{"compound": "trigonal Pd2TaP2", "space_group": "P-3m1", "method": "r2SCAN+rVV10", "volume [Å³ per atom]": 16}